{"compound": "AlF8NaSn2", "space_group": "P-1", "method": "r2SCAN", "density of states effective mass for electrons [m₀]": 1.6, "conduction band effective density of states N_c at 300 K [cm^-3]": 5.2e+19, "spacing of the two lowest CBs [eV]": 0.34, "effective mass (holes) [m₀]": 5.1, "effective hole mass for density of states calculations [m₀]": 11, "N_v at 300 K [cm^-3]": 8.9e+20}
{"compound": "TaO2", "space_group": "I41/amd", "method": "r2SCAN", "Ta 5d contribution to N(E_F) in states per eV per Ta atom": 0.50, "O 2p contribution to N(E_F) in states per eV per O atom": 0.061}
{"compound": "O8P2Rb2V", "space_group": "Pnma", "method": "r²SCAN+U shifted to the HSE06 gap", "direct absorption onset at α = 1 μm⁻¹ [eV]": 4.58, "computed absorption edge offset above E_g [eV]": 0.13, "direct absorption onset at α = 10 μm⁻¹ [eV]": 6.92, "linear absorption coefficient (direct transitions, 589 nm) [per μm]": 0.00, "ideal solar cell efficiency for a 0.5 μm thick absorber with direct absorption only [%]": 0.0}
{"compound": "Sc2Pt4AlSi3", "space_group": "P-4m2", "method": "r2SCAN", "electric field gradient V_zz at Sc [×10²¹ V/m²]": 2.66, "Sc-site field-gradient asymmetry parameter": 0.35, "magnitude of the Sc quadrupole coupling constant [MHz]": 14.1, "highest-frequency Sc NQR line [MHz]": 2.99, "electric field gradient V_zz at Al [×10²¹ V/m²]": -1.11, "Al-site field-gradient asymmetry parameter": 0.00}